Simulation summary

According to r²SCAN, Sr2Pt3Al5 (Ibam) has an electrons per atom (filled shells, Pt 5d) of 9.1, a band centre from the Fermi level (filled shells, Pt 5d) of -3.78 eV, an electrons per atom (filled shells, Al 3p) of 2.3 and a band centre from the Fermi level (filled shells, Al 3p) of -3.04 eV.

At the r²SCAN level, Sc2AgSn (P4/mmm, #123) shows an electrons per atom (filled shells, Sn 5p) of 3.4 and a band centre from the Fermi level (filled shells, Sn 5p) of -2.71 eV.

According to r²SCAN+rVV10, C18H14Cl2CoN4 (Pc, #7) has an electrons per atom (filled shells, H 1s) of 0.7, a band centre from the valence band top (filled shells, H 1s) of -6.65 eV, an electrons per atom (filled shells, Cl 3p) of 5.6 and a band centre from the valence band top (filled shells, Cl 3p) of -2.25 eV.

According to r²SCAN, PdAuF6 (P2_1/c, #14) has an electrons per atom (filled shells, Pd 4d) of 7.6, a band centre from the valence band top (filled shells, Pd 4d) of -3.94 eV, an electrons per atom (filled shells, Au 5d) of 9.0, a band centre from the valence band top (filled shells, Au 5d) of -2.38 eV, an electrons per atom (filled shells, F 2p) of 5.5 and a band centre from the valence band top (filled shells, F 2p) of -3.82 eV.